Computed values

LDA predicts that the (010) surface of Pb4S3Se [P21/m] (10.5 Å film) (remark: doubtful: it includes the strain energy of another functional's geometry) has an E_surf of 0.50 J/m².
HISS gives the (010) surface of Ag4SiSe4 [Cm] (13.2 Å film) (remark: doubtful: it includes the strain energy of another functional's geometry) an E_surf of 0.25 J/m².